Simulation summary

formula	case	method	remark	O 1s XPS binding energy shift (initial-state approximation) referenced to the mean of all O sites in the defect-free film [eV]	change in the atom's initial-state O 1s binding energy on introducing the defect [eV]
a-InGaZnO₄ (low density, 4.75 g/cc)	O atom (bonded to 1 In and 2 Ga; 2.00 Å from the defect) at interstitial H (charge +1; as a hydroxyl; nearest metals In at 2.8 Å, In at 2.8 Å, Ga at 2.8 Å, In at 2.9 Å and Ga at 2.9 Å)	r²SCAN	not checked against measurements; a learned potential made the glass; without the cell's charged background, about 0.2 eV higher per unit of positive charge; with the core hole its sign may differ	0.80	0.35